First-principles data

Calculations on the CF3C(O)O* fragmentation step giving CF3* + CO2* on an Rh(111) slab with optB88-vdW//rev-vdW-DF2 (remark: the same calculation in rev-vdW-DF2 missed its lab check) yield an activation barrier from the adsorbed reactant of 1.86 eV. With RPBE//rev-vdW-DF2, we obtain for the reaction cyclo[C(C(C)(CH2))CH(O)CC(C)CHCH]* → CH2C(C)CCHCHC(C)CCHO* on Ru(0001) an activation barrier from the adsorbed reactant of 0.47 eV. Calculations on Mo–ligand bond scission in Mo(CH3C(O)CC(CH3)O)(acac)* yielding Mo(acac)* + CH3C(O)CC(CH3)O* on Mo(110) (acac: acetylacetonate) with optB88-vdW//rev-vdW-DF2 (remark: the same calculation in rev-vdW-DF2 missed its lab check; the barrier may be too low, as DFT didn't follow the whole path; the barrier may be far too high, as the path may not begin at the reactant's lowest pose; DFT didn't follow the whole path) yield an activation barrier from the adsorbed reactant of 1.67 eV. Calculations on the reaction CH3CNCH* → CH3CNC* + H* on Ni-terminated δ-Ni2Si(100) (axes b < a < c) with RPBE//rev-vdW-DF2 yield an activation barrier from the adsorbed reactant of 0.74 eV. With rev-vdW-DF2, we obtain for the CH3OH* fragmentation step giving CH3* + OH* on an Ir(211) slab (remark: this method missed its lab check) an activation barrier from the adsorbed reactant of 1.47 eV and an energy of the transition state relative to the gas-phase reactant of 0.55 eV.